DFT results

According to r2SCAN+rVV10//rev-vdW-DF2, SiO(ads) → O(ads) + Si(ads) on Ru(0001) with 15.7 Si atoms per nm² preadsorbed (1.02 nm² cell) (remark: not checked against measurements; the layer is metastable) has a reaction energy (each species adsorbed separately) of 0.08 eV.
At the RPBE//rev-vdW-DF2 level, CH$_3$CHCH$_2$* → CH$_3$CHCH* + H* on Mo(111) (remark: not checked against measurements) shows a reaction energy (each species adsorbed separately) of -0.13 eV.